At the r2SCAN+rVV10 level, Al(100)/YInO3(10-10) shows a shortest distance across of 1.79 Å and an interface dipole of 1.42 eV.

At the r2SCAN+rVV10 level, I4/mmm Ba2ZnN2(001) on Fm-3m LaP(100) shows a work of separation of 1.50 J/m², a shortest distance across of 2.54 Å and an interface dipole of -3.38 eV.

At the r2SCAN+rVV10 with HSE06 band edges level, a Cu2ZnGeS4(001)/Ca3BN3(110) heterostructure shows a valence offset (film less substrate) of -1.08 eV and a conduction offset (film less substrate) of -0.707 eV.

According to r2SCAN+rVV10 with HSE06 band edges, Pd3Sn(111) on an In2Ge2O7(110) substrate (remark: this method failed a lab check: a barrier's change between two metals on one substrate) has an electron barrier of 0.396 eV and a hole barrier of 3.48 eV.

According to r2SCAN+rVV10 with HSE06 band edges, an AlInAs2(001) [zincblende (100)]/CrN(100) heterostructure has a valence offset (film less substrate) of 0.341 eV and a conduction offset (film less substrate) of 0.121 eV.

According to r2SCAN+rVV10, SbI3(0001)/Ge4As2Te7(0001) has a work of separation of 0.272 J/m², a shortest distance across of 4.06 Å and an interface dipole of 0.00128 eV.

At the r2SCAN+rVV10 level, ε-GaSe(0001)/ScPO4(100) shows a work of separation of 0.261 J/m², a shortest distance across of 3.18 Å and an interface dipole of -0.0321 eV.

According to r2SCAN+rVV10, Sr3Si2As4 [C2/c] has a calculated band gap of 1.17 eV.

At the r2SCAN+rVV10 level, ScNiBi(110)/CuInS2(110) shows a work of separation of 1.34 J/m², a shortest distance across of 2.26 Å and an interface dipole of -0.999 eV.

According to r2SCAN+rVV10, Cmcm ScSi(111) on Ia-3 Sc2O3(110) has a shortest distance across of 1.80 Å and an interface dipole of 1.95 eV.

At the r2SCAN+rVV10 level, tetragonal MoO2(101)/Ti3Al(0001) shows a work of separation of 5.16 J/m² and a shortest distance across of 1.91 Å.

According to r2SCAN+rVV10, NbO(110)/cubic LaAlO3(110) has a shortest distance across of 1.83 Å and an interface dipole of -0.229 eV.

According to r2SCAN+rVV10, MnIr(110)/cubic CsPbBr3(100) (remark: this method failed a lab check: work of separation) has a work of separation of 1.26 J/m².

At the r2SCAN+rVV10 level, ThRh3(100)/NbO(100) shows a work of separation of 5.77 J/m², a shortest distance across of 2.18 Å and a contact potential of 1.42 eV.

At the r2SCAN level, the (110) facet of Heusler Cu2TiAl shows a work function of 4.63 eV.

At the r2SCAN level, Ti3Sn on amorphous HfO2 (remark: a learned potential made the glass; this method failed a lab check: effective work function on HfO₂) shows an effective work function of 3.60 eV.

At the r2SCAN+rVV10 level, YPt3(111)/Mg(0001) shows a work of separation of 2.84 J/m², a shortest distance across of 2.54 Å and a contact potential of 0.479 eV.

According to r2SCAN+rVV10, NiGe(101)/BaSi2O5(100) has a shortest distance across of 1.98 Å and an interface dipole of 2.37 eV.

According to r2SCAN+rVV10, V2AlC(0001)/cubic CdS(111)A has a shortest distance across of 2.31 Å and an interface dipole of 1.02 eV.

According to r2SCAN, Ag/Fe has an interface energy of 0.935 J/m² and a work of separation of 2.50 J/m².

At the r2SCAN+rVV10 with HSE06 band edges level, a BaZrN2(001)/WSe2(0001) heterostructure shows a valence offset (film less substrate) of 0.826 eV and a conduction offset (film less substrate) of 1.39 eV.

According to r2SCAN with HSE06 band edges, MoW deposited on a-SiO2 (remark: a learned potential made the glass; doubtful) has a hole barrier of 5.16 eV.

According to r2SCAN+rVV10, YPt2(110)/Mg3Nb6O11(11-20) has a shortest distance across of 2.10 Å and an interface dipole of 0.405 eV.

At the r2SCAN+rVV10 level, Ta2GaC(0001)/WC(10-11) shows a work of separation of 5.65 J/m², a shortest distance across of 2.34 Å and a contact potential of 0.858 eV.